{"formula": "Pt2GaSn2", "sg": "P63/mmc", "case": "(10-10) surface", "xc": "RPBE", "*CH₃ adsorption energy ΔE from RPBE [eV]": 0.87}
{"formula": "GdCo₂Ge₂", "sg": "I4/mmm", "case": "(001) slab", "xc": "RPBE", "*CH₃ adsorption energy ΔE from RPBE [eV]": 0.68, "E_ad of C using RPBE [eV]": 3.02, "RPBE adsorption energy of C relative to that of CH₃ [eV]": 2.34}
{"formula": "LaCu₂P₂", "sg": "I4/mmm", "case": "(103) slab", "xc": "RPBE", "*CH₃ adsorption energy ΔE from RPBE [eV]": 0.43}
{"formula": "pyrite-type PtP₂", "case": "(100) slab", "xc": "RPBE", "*CH₃ adsorption energy ΔE from RPBE [eV]": 0.12}
{"formula": "RhPdSb₂", "sg": "P2₁/m", "case": "(011) slab", "xc": "RPBE", "remark": "relaxed again into space group P-3m1", "*CH₃ adsorption energy ΔE from RPBE [eV]": 1.05}
{"formula": "Pt₂BiSb", "sg": "P6̄m2", "case": "(101̄0) slab", "xc": "RPBE", "*CH₃ adsorption energy ΔE from RPBE [eV]": 0.77}
{"formula": "ErCoGe2", "sg": "Cmcm", "case": "(110) surface", "xc": "RPBE", "*CH₃ adsorption energy ΔE from RPBE [eV]": 0.54, "E_ad of C using RPBE [eV]": 2.20, "RPBE adsorption energy of C relative to that of CH₃ [eV]": 1.67}
{"formula": "PrPt₂B", "sg": "P6₂22", "case": "(112̄1) slab", "xc": "RPBE", "*CH₃ adsorption energy ΔE from RPBE [eV]": 0.47, "E_ad of C using RPBE [eV]": 2.47, "RPBE adsorption energy of C relative to that of CH₃ [eV]": 2.01}